At the r²SCAN level, La4B6O15 [C2/c] shows a D_calc of 5.33 g/cc, an E_hull (compound itself excluded from the hull) of 23 meV atom⁻¹ and a cohesive energy of the solid of 7.00 eV per atom.
At the r²SCAN level, tetragonal FeZn [P4/mmm] shows a D_calc of 8.04 g/cc, an E_hull (compound itself excluded from the hull) of 10 meV atom⁻¹, a cohesive energy of the solid of 3.08 eV per atom and a N(E_F) of 0.40 per eV per atom.
At the r²SCAN level, orthorhombic C4MoReW2 [Amm2] shows a D_calc of 14.12 g/cc, an E_hull (compound itself excluded from the hull) of 14 meV atom⁻¹, a cohesive energy of the solid of 7.58 eV per atom and a N(E_F) of 0.18 per eV per atom.
According to r²SCAN, Fe3Ni [Cmmm] has a D_calc of 8.18 g/cc, an E_hull (compound itself excluded from the hull) of 38 meV atom⁻¹, a cohesive energy of the solid of 4.69 eV per atom and a N(E_F) of 0.71 per eV per atom.
At the r²SCAN level, CoOs2P6 [P-1] shows a D_calc of 8.10 g/cc, an E_hull (compound itself excluded from the hull) of 24 meV atom⁻¹ and a cohesive energy of the solid of 5.14 eV per atom.
At the r²SCAN level, trigonal As2O6Sr [P-31m] shows a D_calc of 4.93 g/cc, an E_hull (compound itself excluded from the hull) of -93 meV atom⁻¹ and a cohesive energy of the solid of 4.66 eV per atom.
According to r²SCAN+D4, Sb4As2Te3 [P-3m1] has a D_calc of 6.50 g/cc, an E_hull (compound itself excluded from the hull) of 43 meV atom⁻¹ and a N(E_F) of 0.02 per eV per atom.
According to r²SCAN, orthorhombic Cu2Nd14P6S7 [Pmmm] has a D_calc of 6.15 g/cc, an E_hull (compound itself excluded from the hull) of 56 meV atom⁻¹ and a N(E_F) of 0.41 per eV per atom.
In experiments on Zr0.5Ti0.5O2 (orthorhombic, Pbcn), the density is 5.15 g/cm³ (theoretical density from unit cell). At the r²SCAN+rVV10 level, monoclinic ordered Zr0.5Ti0.5O2 [P2/c] shows a D_calc of 5.34 g/cc, an E_hull (compound itself excluded from the hull) of -4 meV atom⁻¹ and a cohesive energy of the solid of 7.31 eV per atom.
At the r²SCAN level, orthorhombic BaCoN [Cmcm] shows a D_calc of 5.42 g/cc and a cohesive energy of the solid of 4.38 eV per atom.
According to r²SCAN, SrLaC4 [Imma] has a D_calc of 4.27 g/cc, a cohesive energy of the solid of 6.24 eV per atom and a N(E_F) of 0.19 per eV per atom.
At the r²SCAN+rVV10 level, TiGeCl6 [R3] shows a D_calc of 2.84 g/cc, an E_hull (compound itself excluded from the hull) of 50 meV atom⁻¹ and a cohesive energy of the solid of 3.60 eV per atom.
At the r²SCAN+rVV10 level, CdZnHf2N4 [R3m] shows a D_calc of 9.17 g/cc, an E_hull (compound itself excluded from the hull) of 148 meV atom⁻¹ and a cohesive energy of the solid of 5.49 eV per atom.
At the r²SCAN+U level, trigonal ordered CuGa0.5Al0.5O2 [P-3m1] shows a D_calc of 5.73 g/cc and an E_hull (compound itself excluded from the hull) of 9 meV atom⁻¹.
According to r²SCAN, rhombohedral Li2N4Ti3 [R-3m] has a D_calc of 4.35 g/cc, an E_hull (compound itself excluded from the hull) of 31 meV atom⁻¹, a cohesive energy of the solid of 5.58 eV per atom and a N(E_F) of 0.29 per eV per atom.
According to r²SCAN+rVV10, Sc2Hg2O [Fd-3m] has a D_calc of 8.62 g/cc, an E_hull (compound itself excluded from the hull) of 96 meV atom⁻¹, a cohesive energy of the solid of 4.06 eV per atom and a N(E_F) of 0.52 per eV per atom.
According to r²SCAN, Hf5Te4 [I4/m] has a D_calc of 10.69 g/cc, an E_hull (compound itself excluded from the hull) of 27 meV atom⁻¹, a cohesive energy of the solid of 5.26 eV per atom and a N(E_F) of 0.58 per eV per atom.
According to r²SCAN, rhombohedral Hf3Mo [R-3m] has a D_calc of 13.17 g/cc, an E_hull (compound itself excluded from the hull) of 250 meV atom⁻¹, a cohesive energy of the solid of 5.99 eV per atom and a N(E_F) of 1.52 per eV per atom.
At the r²SCAN level, cubic BiNi6O8 [Fm-3m] shows a D_calc of 7.42 g/cc, a cohesive energy of the solid of 4.47 eV per atom and a N(E_F) of 0.167 per eV per atom.
At the r²SCAN+rVV10 level, Bi2Mo3Te3 [P21/m] shows a D_calc of 7.57 g/cc, an E_hull (compound itself excluded from the hull) of 52 meV atom⁻¹ and a cohesive energy of the solid of 3.97 eV per atom.
At the r²SCAN+rVV10 level, Y3P2Te [P-3m1] shows a D_calc of 5.12 g/cc, an E_hull (compound itself excluded from the hull) of 11 meV atom⁻¹, a cohesive energy of the solid of 5.63 eV per atom and a N(E_F) of 0.22 per eV per atom.
According to r²SCAN, orthorhombic Mn2N3Zn [Immm] has a D_calc of 6.52 g/cc, a cohesive energy of the solid of 4.05 eV per atom and a N(E_F) of 0.237 per eV per atom.
At the r²SCAN level, monoclinic BiNa2SbSe4 [P21/m] shows a D_calc of 5.42 g/cc, an E_hull (compound itself excluded from the hull) of 18 meV atom⁻¹ and a cohesive energy of the solid of 2.93 eV per atom.
In experiments on TiO2 (C2/m), the density is 3.73 g/cm³ (TiO2(B), monoclinic). In experiments on TiO2 (rutile, P42/mnm), the cohesive energy is 6.5805 eV per atom (0 K). According to r²SCAN, titanium dioxide(B) [C2/m] has a D_calc of 3.72 g/cc, an E_hull (compound itself excluded from the hull) of -149 meV atom⁻¹ and a cohesive energy of the solid of 6.78 eV per atom.